Calculated properties

HSE predicts that the N-decorated V_O near the interface between Al2O3 and In0.5Ga0.5As(110) (0.3 Å inside the amorphous Al2O3 layer, measured from interface 1 with the upper (110) face of In0.5Ga0.5As) (remark: one site in one model; includes a wider rearrangement of the stack; not checked against measurements) has a binding energy (positive if bound) relative to a free N atom (charge 0 before and after) of 5.55 eV, a binding energy (positive if bound) relative to a free N atom (Fermi level at the VBM of In0.5Ga0.5As) of 5.55 eV, a binding energy (positive if bound) relative to a free N atom (Fermi level at mid-gap of In0.5Ga0.5As) of 5.55 eV and a binding energy (positive if bound) relative to a free N atom (Fermi level at the CBM of In0.5Ga0.5As) of 5.55 eV.
PBE0-D3(BJ) on r²SCAN+rVV10 geometries predicts that the reaction B-C + CH3OH → B-OCH3 + H-C of one molecule with one B-C bond in SiBCN (amorphous, 8 at% H, model formula Si28B24N54C8H10) (one typical bond, r(B–C) = 1.6 Å, CN(attacked B) = 2 N + 1 C, CN(leaving C) = 4 B, θ at C = 108°, 118°, 119° relative to the bond) (remark: barely checked against measurements; the glass is a bond-switching model; this glass's gap and easiest reactions may be those of defects; probably about 0.2 eV too low, to judge by coupled cluster on molecules) has a transition-state energy (relative to the free gas and the empty glass) of 1.33 eV and an activation barrier (from the molecule's lowest state beside the bond) of 2.15 eV.
r²SCAN predicts that an O atom (bonded to 4 Zn at 1.94 to 2.02 Å) in amorphous In-Ga-Zn oxide (In:Ga:Zn = 1:3:6) (defect-free, quenched sample 7) (remark: such values missed their lab check; a learned potential made the glass) has a quadrupole coupling C_Q of ¹⁷O of 2.31 MHz and a field-gradient asymmetry η of 0.59.
HSE predicts that hafnium replacing yttrium paired with fluorine replacing oxygen in cubic yttria (charge -2, spin 1, on the Y site with 6 O at a mean 2.28 Å, about C1 symmetry, nucleus: Y with 5 O at 2.23 to 2.38 Å, with the most spin) (remark: hardly checked against measurements for such a metal; the orbital term is left out, and may be large; the isotropic part lacks core polarization) has a principal ⁸⁹Y hyperfine value (smallest in size) of -19.2 MHz, a principal ⁸⁹Y hyperfine value (middle in size) of -21.3 MHz and a principal ⁸⁹Y hyperfine value (largest in size) of -26.0 MHz.
LAK on r²SCAN geometries predicts that an O atom (neighbours Zn at 1.89 Å (which has 3 O), Zn at 1.93 Å (4 O), Zn at 2.06 Å (5 O), Zn at 2.14 Å (5 O); 2.22 Å from the defect) at an O vacancy with one H 3.5 Å away (charge 0; as H on metal; the missing O was bonded to 1 Ga and 3 Zn; the metals nearest to the vacant site are Zn at 1.6 Å, Zn at 2.0 Å, Zn at 2.0 Å, Zn at 2.2 Å and Zn at 3.2 Å) in amorphous indium gallium zinc oxide with an atomic ratio of In:Ga:Zn = 2:1:3 (remark: not checked against measurements; a learned potential made the glass; this form is never the stable one in HSE06) has an isotropic ¹⁷O hyperfine coupling of -30.9 MHz, a principal ¹⁷O hyperfine value (smallest in size) of -21.6 MHz, a principal ¹⁷O hyperfine value (middle in size) of -21.9 MHz and a principal ¹⁷O hyperfine value (largest in size) of -49.0 MHz.
HSE gives interstitial H near the interface of SiO2 on relaxed Si0.25Ge0.75(001) (d = 1.2 Å from interface 2 into a-SiO2, bonding: 1 Ge (q = +1), 1 Si (q = -1)) (remark: one site in one model; its rebonding leaves an atom further out short of a bond; its depth differs with its charge; this method missed its lab check) a transition level above valence band of Si0.25Ge0.75 (+1/-1) of 0.17 eV, a transition level below conduction band of Si0.25Ge0.75 (+1/-1) of 0.66 eV, a transition level above valence band of amorphous SiO2 (+1/-1) of 4.56 eV and a transition level below conduction band of amorphous SiO2 (+1/-1) of 2.92 eV.
r²SCAN on HSE06 geometries predicts that titanium replacing silicon paired with nitrogen replacing carbon in 4H-silicon carbide (P63mc, #186) (4H polytype, charge 0, spin 1/2, on the hexagonal site of C and the quasi-cubic site of Si, about Cs symmetry, nucleus: N with 3 Si at 1.83 Å and 1 Ti at 2.11 Å, part of the defect, 2.11 Å from the atom with the most spin) has a quadrupole coupling eQVzz/h of ¹⁴N of -1.88 MHz and a net spin on the atom (in its Voronoi cell) of 0.031 electrons.
PBEsol ΔSCF on r²SCAN+rVV10 geometries gives a surface Hf atom (bonded to 6 O, and to Cl of the adsorbate; 1.3 Å below the adsorbate-free surface's top heavy atom; one of 4 alike) beside reacted PCl3 (split into Cl2P (on Hf and O) and Cl (on Hf)) on bare monoclinic-phase HfO2 (-111) substrate (adsorbate coverage of 0.76 per nm²) (remark: its lab check passed, but had no case like this; its calibration, in a metal, may not carry over; other products may be lower; less sure for a transition metal in a compound) a core-level Hf 4f7/2 binding energy (from the vacuum level of the adsorbate-free surface, calibrated to one measured line) of 21.37 eV.
HISS predicts that a Ga dangling bond back-bonded to three N atoms near the interface of SiO2 on the polar faces of GaN (0.7 Å into the GaN from interface 1, the Ga face, (0001), of GaN against SiO2, total charge 0, reaction: among the atoms of Ga-H + HCl, a step that breaks Ga-H and O-H and forms Ga-Cl and H-H) (remark: one path at one site in one model; a more direct path may be much lower; not checked against measurements) has a forward barrier of 0.47 eV and a reverse barrier of 0.54 eV.
LC-ωPBE-D3(BJ)/SMD//B3LYP-D4 gives Si-Si scission by F⁻(aq) (Si model cluster: Si(SiH3)F2-SiH3) (4 extra explicit H2O, [etchant] = 1 M, associative pathway) (remark: this method missed its lab check) a Gibbs energy of the reactant complex relative to the separated reactants (25 °C) of 25.4 kJ/mol, a Gibbs energy of the first intermediate relative to the separated reactants (adduct, 25 °C) of -6.5 kJ/mol, a Gibbs energy of the second intermediate relative to the separated reactants (with the bond broken and a new group on the center, 25 °C) of 68.5 kJ/mol, a Gibbs energy of the third transition state relative to the separated reactants (Si-O forms and 2 H transfers, 25 °C) of 64.1 kJ/mol and a Gibbs energy of the product complex relative to the separated reactants (25 °C) of -121.5 kJ/mol.
r²SCAN predicts that an O atom (bonded to 4 In; 3.41 Å from the defect) at an O vacancy holding one H (charge -1; as H on metal; the missing O was bonded to 1 In, 2 Ga and 1 Zn; nearest metals Ga at 1.6 Å, Ga at 1.6 Å, Zn at 2.1 Å, In at 2.1 Å and In at 3.7 Å) in amorphous indium gallium zinc oxide with an atomic ratio of In:Ga:Zn = 2:1:1 (remark: not checked against measurements; a learned potential made the glass; it may ionize in a larger cell; metals trap two of the electrons, and in HSE06 such forms are almost never as stable as charge +1; without the cell's charged background, about 0.2 eV higher per unit of positive charge; with the core hole its sign may differ) has an initial-state O 1s binding-energy shift (relative to its element's mean in the defect-free film) of 0.08 eV and an initial-state O 1s binding-energy shift (relative to the same atom without the defect) of 0.09 eV.
PBEsol ΔSCF on r²SCAN+rVV10 geometries predicts that an N atom (in C2CoNO3; bonded to O and Co, and to Ir of the surface) of reacted Co(CO)3(NO) (split into C2CoNO3 (on Ir) and CO (on Ir)) on bare Ir(111) (coverage 0.98 per nm²) (remark: its lab check passed, but had no case like this; other products may be lower) has a core-level N 1s binding energy (from the Fermi level, calibrated to one measured line) of 400.41 eV.
HISS predicts that a vacancy on the Si site near the SiO2-on-4H-SiC(1-100) interface (2.1 Å into the 4H-SiC from interface 2, at a site bonded to 4 C, Fermi level at the VBM of 4H-SiC, against Si) (remark: one site in one model; the defect moves or rebonds away from this site; includes a wider rearrangement of the stack; not checked against measurements) has a formation energy (charge +2) of 2.36 eV, a formation energy (charge +1) of 3.71 eV and a formation energy (charge 0) of 6.66 eV.
DD-r²SCAN predicts that Ga on Al's site next to Si on Al's site in wurtzite AlN (P63mc) (in its lowest form at each charge) (remark: not checked against measurements) has a relaxation volume (charge -1, Fermi level at the valence band top) of 6.0 Å³, a relaxation volume (charge -1, Fermi level at the conduction band bottom) of -1.0 Å³, a slope of the formation energy with tensile biaxial strain in the (001) plane (charge -1, Fermi level at the valence band top) of -127 meV/%, a slope of the formation energy with tensile strain under uniaxial stress along [100] (charge -1, Fermi level at the valence band top, minimum over orientations) of -49 meV/% and a slope of the formation energy with tensile strain under uniaxial stress along [100] (charge -1, Fermi level at the valence band top, maximum over orientations) of -38 meV/%.
r²SCAN-D4//ωB97X-D3(BJ) predicts that the gas-phase dissociative ionization e⁻ + NiH(iPr-amd) → Ni(iPr-amd) + H⁺ + 2 e⁻ (iPr-amd: N,N'-diisopropylacetamidinato) (remark: not checked against measurements) has a thermochemical threshold energy at 0 K of 16.43 eV.
r²SCAN+rVV10 predicts that tetragonal (P42/nmc) Hf0.25Zr0.75O2 with Sr on 6.25% of the cation sites and compensating vacancies on 3.12% of the O sites (stress-free, one quasi-random Zr23Hf7Sr2O62 cell) (remark: this method missed its lab check; the tetragonal cell is distorted, and is tetragonal only on average; nearer to cubic than to tetragonal) has a mean static permittivity (at fixed strain) of 32.2, a lowest principal static permittivity (at fixed strain) of 27.2, a middle principal static permittivity (at fixed strain) of 29.5 and a highest principal static permittivity (at fixed strain) of 40.0.
r²SCAN with half a core hole gives an O atom (neighbours Ga at 1.91 Å (which has 4 O), Zn at 2.02 Å (4 O), Zn at 2.05 Å (4 O), In at 2.15 Å (5 O)) in amorphous indium gallium zinc oxide with an atomic ratio of In:Ga:Zn = 2:2:1 (undefected host, quenched structure no. 8, broadening width 1 eV, energies corrected to reproduce the experimental peak in ZnO) (remark: such values missed their lab check; a learned potential made the glass) an onset of the O K-edge absorption (where the cross-section reaches 0.25 Mb) of 532.20 eV, a centroid of the O K-edge absorption (over 528 to 548 eV) of 538.86 eV, a peak energy of the O K-edge absorption (1st of 4 peaks) of 534.4 eV, a peak energy of the O K-edge absorption (2nd of 4 peaks) of 538.8 eV, a peak energy of the O K-edge absorption (3rd of 4 peaks) of 540.8 eV and a peak energy of the O K-edge absorption (4th of 4 peaks) of 545.4 eV.
r²SCAN predicts that F occupying the oxygen site in a-InGaZnO4 cooled from the melt at 270 K/ps (remark: a learned potential made the glass; not checked against measurements; the sites that gave a value needn't be typical) has a standard deviation over sites of the Fermi level, counted upwards from the conduction band minimum, at which the ion takes two electrons and parts into a neutral O vacancy and a distant ion (charge +1) of 0.21 eV.
rev-vdW-DF2 gives CCCC on a ScSi(010) surface terminated by both Sc and Si atoms (indexed with c < a < b) a net Bader charge on the adsorbate of -1.63 e, a work function change on adsorption (one adsorbate per 1.16 nm²) of 0.90 eV and a highest harmonic wavenumber of the adsorbate of 1882 cm-1.
RPBE//rev-vdW-DF2 predicts that SiH3CH3 on NiSi(111) (Ni/Si termination) precovered by 1-dimethylamino-2-propoxide at 1.9 per nm² (1.54 nm² cell, dmap: 1-dimethylamino-2-propoxide) (remark: the same calculation in rev-vdW-DF2 missed its lab check on clean surfaces; an adsorbed state may be short-lived; the layer has a lower arrangement that the search missed) has an adsorption energy (negative if bound) of 0.27 eV.
HSE predicts that an N vacancy with added 2 H near the interface of pseudomorphic Al0.25Ga0.75N on GaN(0001) (1.0 Å into the Al0.25Ga0.75N from interface 1, the Ga face, (0001), of GaN against Al0.25Ga0.75N) (remark: one site in one model) has a net spin moment (charge state +3) of 0.00 μB.
PBEsol on HSE06 geometries gives a fluorine interstitial paired with tin replacing gallium in GaN (gallium(III) nitride) (charge +1, spin 1/2, about C1 symmetry, nucleus: Ga with 4 N at 1.92 to 1.97 Å, 1.94 Å from the atom with the most spin) (remark: the isotropic part lacks core polarization) an isotropic ⁶⁹Ga hyperfine coupling a of -65.6 MHz and an axial ⁶⁹Ga hyperfine coupling b (A∥ = a + 2b) of -1.42 MHz.
optB88-vdW//rev-vdW-DF2 predicts that SiH2Cl adsorbed on Ru/Si-terminated CsCl-type RuSi(110) precovered with 3.1 PF3 per nm² (in-plane cell area 0.97 nm²) (remark: the same calculation in rev-vdW-DF2 missed its lab check on clean surfaces) has a formation energy (against SiH4(g), HCl(g) and H2(g)) of -1.98 eV and a change in adsorption energy from the clean surface (positive if weaker) of 0.16 eV.
PBEsol ΔSCF on r²SCAN+rVV10 geometries gives a Si atom (in ClSi; bonded to Cl, and to 4 Ta of the surface) of reacted SiCl4 (split into ClSi (on Ta) and 3 × Cl (on Ta)) on pristine Ta(110) (adsorbate coverage of 0.81 per nm²) (remark: not checked against measurements; other products may be lower) a core-level Si 2p3/2 binding-energy shift (relative to Si bonded to 4 Cl in gaseous SiCl4, after adding the adsorbate-free surface's work function) of -5.96 eV.